First-principles data

HSE06 on r2SCAN geometries predicts that an In atom (bonded to 5 O; 2.68 Å from the defect) at interstitial H (charge -1; as a hydroxyl; nearest metals Zn at 2.5 Å, Ga at 2.5 Å, In at 2.6 Å, In at 2.7 Å and Zn at 3.0 Å) in amorphous InGaZnO4 of low density (5.24 g/cm³) (remark: such values missed their lab check, which had only other elements; a learned potential made the glass; metals trap two of the electrons, and in HSE06 such forms are almost never as stable as charge +1; includes a lasting rearrangement of the glass) has a quadrupole coupling C_Q of ¹¹⁵In of -304 MHz.